Computed values

C15 V₂Ta [Fd-3m], +1.6% (111) biaxial strain by HSE06 hybrid DFT (remark: without LO-TO splitting) => highest phonon wavenumber at q = 0 (without LO–TO splitting) 326 1/cm
trigonal Al₂NP [P3m1], (11-20) biaxial strain, ε∥ = +1.6%, ε⊥ = 0 by PET-OMat-S (machine-learned potential) (remark: without LO-TO splitting) => highest phonon wavenumber at q = 0 (without LO–TO splitting) 607 1/cm
tetragonal Au₃RhHf₂ [P4mm] by HISS (remark: without LO-TO splitting) => highest phonon wavenumber at q = 0 (without LO–TO splitting) 175 1/cm
rhombohedral AuK₅P₂ [R-3m] by GGA-PBEsol (remark: without LO-TO splitting) => highest phonon wavenumber at q = 0 (without LO–TO splitting) 309 1/cm
trigonal SrBa₂As₂ [P-3m1], +0.75% (0001) biaxial strain by DFT-LDA (remark: without LO-TO splitting) => highest phonon wavenumber at q = 0 (without LO–TO splitting) 145 1/cm
δ-Al₃Pd₂ by PET-OMat-S (machine-learned potential) (remark: without LO-TO splitting) => highest phonon wavenumber at q = 0 (without LO–TO splitting) 325 1/cm
TiTa2Mo [Fm-3m] by PET-OMat-S (machine-learned potential) (remark: without LO-TO splitting) => highest phonon wavenumber at q = 0 (without LO–TO splitting) 223 1/cm
orthorhombic CuNiRhZr [Pmmm], +4.5% strain along the [001] axis, no transverse cell relaxation by GGA-PBEsol (remark: without LO-TO splitting) => highest phonon wavenumber at q = 0 (without LO–TO splitting) 214 1/cm